With TASK, we obtain for S-decorated O vacancy near the interface of amorphous La₂O₃ on amorphous SiO₂ (distance from interface 1 into the amorphous La₂O₃: 0.5 Å) (remark: one site in one model; a metastable level in HSE06; the glass itself may hold the carrier; the same calculation in HSE06 missed its lab check) an Et − Ev (+1/0), a-La₂O₃ of 0.08 eV.